{"compound": "SrCaMnGaO5", "space_group": "C2", "system": "at 600 K", "method": "r2SCAN+U", "a-axis lattice thermal conductivity of a single 100 nm grain [W m⁻¹ K⁻¹]": 1.8, "κL along b in a single 100 nm grain [W m⁻¹ K⁻¹]": 2.1, "lattice contribution to the thermal conductivity along c within one grain of size 100 nm [W m⁻¹ K⁻¹]": 2.0}
{"compound": "NbMg2N3", "space_group": "C2/c, monoclinic", "system": "at 300 K", "method": "r²SCAN", "frequency at 50% cumulative lattice thermal conductivity [cm-1]": 78, "frequency at 90% cumulative lattice thermal conductivity [cm-1]": 225}
{"compound": "rhombohedral CsGeBr3", "space_group": "R3m, rhombohedral", "method": "r2SCAN+rVV10", "F_vib(50 K) [meV per atom]": 12, "F_vib(100 K) [meV per atom]": 1, "F_vib(200 K) [meV per atom]": -37, "F_vib(298 K) [meV per atom]": -86, "F_vib(600 K) [meV per atom]": -283, "F_vib(1000 K) [meV per atom]": -604}
{"compound": "Mg2OS", "space_group": "Pmmn", "method": "r²SCAN", "RMS atomic displacement (S, a axis, 298 K) [Å]": 0.078, "u_rms(S) along b at 298 K [Å]": 0.082, "rms thermal displacement of S atoms parallel to c at 298 K [Å]": 0.078}
{"compound": "BN", "space_group": "P-6m2", "system": "at 600 K", "method": "r2SCAN+rVV10", "third-order force as a percentage of the second-order force for classical thermal displacements": 13, "four-phonon share of heat-carrying phonon scattering in per cent": 15, "Wigner coherence term as a percentage of total κL": 0.00}
{"compound": "AgNbO3", "space_group": "Cmcm", "system": "electrons", "method": "r2SCAN with spin–orbit coupling", "maximum power factor per unit relaxation time (PF/τ) at 300 K [×10¹⁰ W/(m K² s)]": 22, "maximum power factor per unit relaxation time (PF/τ) at 600 K [×10¹⁰ W/(m K² s)]": 60, "maximum power factor per unit relaxation time (PF/τ) at 900 K [×10¹⁰ W/(m K² s)]": 96}
{"compound": "UCaLiF8", "space_group": "I-4, tetragonal", "method": "r2SCAN+U", "theoretical E_gap [eV]": 1.77}
{"compound": "Cu7Ge", "space_group": "Fm-3m", "method": "r²SCAN", "one-dimensional r.m.s. amplitude of vibration of copper atoms at 0 K [Å]": 0.044, "one-dimensional r.m.s. amplitude of vibration of germanium atoms at 0 K [Å]": 0.041}
{"compound": "Pt2CsSe3", "space_group": "R-3m, rhombohedral", "method": "r2SCAN+rVV10", "F_vib(50 K) [meV per atom]": 25, "F_vib(100 K) [meV per atom]": 18, "F_vib(200 K) [meV per atom]": -7, "F_vib(298 K) [meV per atom]": -43, "F_vib(600 K) [meV per atom]": -198, "F_vib(1000 K) [meV per atom]": -464}
{"compound": "AlAgS2", "space_group": "Pna21, orthorhombic", "method": "r²SCAN", "one-dimensional r.m.s. amplitude of vibration of silver atoms at 0 K [Å]": 0.054, "one-dimensional r.m.s. amplitude of vibration of aluminum atoms at 0 K [Å]": 0.052, "one-dimensional r.m.s. amplitude of vibration of sulfur atoms at 0 K [Å]": 0.053}
{"compound": "hexagonal NiSe", "method": "r²SCAN", "phonon frequency ω of the mode with the highest Raman intensity [cm-1]": 165}
{"compound": "RhBiS", "space_group": "P213, cubic", "method": "r²SCAN", "Rh–S nearest-neighbor distance [Å]": 2.47, "Bi–S nearest-neighbor distance [Å]": 2.64}